Task: estimate the transition-state theory on optB88-vdW//r2SCAN+rVV10 result for HfCl4 adsorbed on a full inhibitor layer of bis(dimethylamino)dimethylsilane (bound by SiMe2(NMe2)2 → SiC6H17N2* + ½ H2; 1.2 per nm²), less one molecule per cell, on bare platinum(111) (1.67 nm² cell) (remark: not checked against measurements; a better pose may have been missed; with estimated vibrations).
Answer: activation energy of non-dissociative desorption at 250 °C (Arrhenius) 2.02 eV, log10 of the molecular desorption rate constant in s⁻¹ at 150 °C -6.9, log10 of the molecular desorption rate constant in s⁻¹ at 250 °C -2.3 and log10 of the molecular desorption rate constant in s⁻¹ at 350 °C 0.8

Task: estimate the transition-state theory on ωB97M-V//r2SCAN+rVV10 result for HfCl4 adsorbed on a full inhibitor layer of benzoic acid (bound by PhCOOH + NH2* → C7H5O2* + NH3; 4.3 per nm²), less one molecule per cell, on a-Si3N4 with an areal density of 4.3 per nm² for NH2 and 4.3 per nm² for NH (1.16 nm² cell) (remark: not checked against measurements; one patch of a glass that a learned potential made; the slab has a lower form; with estimated vibrations).
Answer: activation energy of non-dissociative desorption at 250 °C (Arrhenius) 0.62 eV, log10 of the molecular desorption rate constant in s⁻¹ at 150 °C 9.1, log10 of the molecular desorption rate constant in s⁻¹ at 250 °C 10.6 and log10 of the molecular desorption rate constant in s⁻¹ at 350 °C 11.5

Task: estimate the transition-state theory on optB88-vdW//r2SCAN+rVV10 result for tetrakis(dimethylamido)hafnium adsorbed on a full inhibitor layer of thiophene (bound by thiophene → C4H4S*; 2.7 per nm²), less one molecule per cell, on bare tungsten(110) (1.48 nm² cell) (remark: not checked against measurements; with estimated vibrations).
Answer: activation energy of non-dissociative desorption at 250 °C (Arrhenius) 1.06 eV, log10 of the molecular desorption rate constant in s⁻¹ at 150 °C 6.5, log10 of the molecular desorption rate constant in s⁻¹ at 250 °C 8.9 and log10 of the molecular desorption rate constant in s⁻¹ at 350 °C 10.5

Task: estimate the transition-state theory on r2SCAN+rVV10 result for MoO2Cl2 adsorbed on bare amorphous HfO2 (1.19 nm² cell) (remark: one patch of a glass that a learned potential made).
Answer: activation energy of non-dissociative desorption at 250 °C (Arrhenius) 2.97 eV, log10 of the attempt frequency for molecular desorption in s⁻¹ at 250 °C 18.0, log10 of the molecular desorption rate constant in s⁻¹ at 150 °C -17.4, log10 of the molecular desorption rate constant in s⁻¹ at 250 °C -10.6, log10 of the molecular desorption rate constant in s⁻¹ at 350 °C -6.0 and log10 of the molecular desorption rate constant in s⁻¹ at 450 °C -2.8